NbH [Cmme] / r²SCAN with the coupling to phonons / electronic specific heat coefficient γ calculated with r2SCAN: 1.37 mJ/(mol K²)
MgPd2Sn2 [P-4m2] / r2SCAN meta-GGA / formation energy from the elements: -0.26 eV atom⁻¹
Ti3O [P-31m] / isotropic Eliashberg theory in PBEsol / superconducting critical temperature Tc from the isotropic Eliashberg equations: 1.3 K
Ga2In2Ba [I4/mmm] / r2SCAN meta-GGA / integrated solar absorptance A_sol of an optically flat surface: 38 % / Q_LSP (−ε′/ε″) at 300 nm: 0.83 / reflectance R at λ = 300 nm: 63 % / light transmittance τv of a layer of thickness 10 nm under daylight illumination: 15 % / reflectance difference between polarizations at 300 nm: 2 points
NbTl3Se4 [I-43m] / HSE06 hybrid DFT / calculated Eg: 2.61 eV
MgCa2N2 [Cmc21] / r²SCAN+rVV10 / volume: 14.6 Å3/atom
Cs2CdPb4 [Imm2] / HSE06 hybrid DFT / calculated Eg: 1.02 eV
CoAg2O2 [P-3m1] / r2SCAN meta-GGA / calculated Eg: 0.00 eV